DFT results

amorphous InGaZnO4, Zn atom (bonded to 4 O; 3.46 Å from the defect) at an O vacancy holding two H (charge +2; as one H on metal and a hydroxyl; the missing O was bonded to 3 In; nearest metals In at 2.0 Å, In at 2.1 Å, In at 2.3 Å, Zn at 3.1 Å and In at 3.2 Å) by LAK on r²SCAN geometries (remark: such values missed their lab check; a learned potential made the glass) => quadrupole coupling C_Q of ⁶⁷Zn 24.3 MHz
amorphous multicomponent oxide with In, Ga and Zn cations in a mole ratio of 1:3:6, Zn atom (bonded to 4 O; to 6 O without the defect; 3.50 Å from the defect) at an O vacancy (charge +2; the missing O was bonded to 2 In, 1 Ga and 1 Zn; nearest metals In at 2.0 Å, Zn at 2.2 Å, Ga at 2.3 Å, In at 2.7 Å and Zn at 3.3 Å) by HSE06 on r²SCAN geometries (remark: such values missed their lab check; a learned potential made the glass; includes a lasting rearrangement of the glass) => quadrupole coupling C_Q of ⁶⁷Zn -21.5 MHz